Calculated properties

Within PBE+D3(BJ), a sheet of ordered NbS1.5Te0.5 (space group Pmn2_1, no. 31) (2 layers) is found to have a cleaving energy of 0.58 J m⁻².
A neutral vacancy on the B sublattice (site 1 of 3) in omega-tungsten diboride (48-atom cell, B-rich) was studied in r2SCAN+rVV10 (remark: doubtful: it includes the strain energy of another functional's geometry), where its formation energy equals 2.72 eV.
Zn4TeSeO2 (space group P-42m, no. 111) was studied in DFT-PBE, where its crystal density equals 5.616 g/cm3, its average nearest-neighbor distance ⟨d_NN⟩ equals 2.210 Å, its cell parameter a equals 5.367 Å, its unit cell dimension c equals 5.134 Å, its mean separation ⟨d⟩ between selenium and its 4 closest neighbors equals 2.470 Å and its mean separation ⟨d⟩ between oxygen and its 4 closest neighbors equals 2.109 Å.
Within DFT-PBE, the (100) surface of matlockite-type BaFI (space group P4/nmm) (6.9 Å film) is found to have a surface energy σ of 0.39 J m⁻².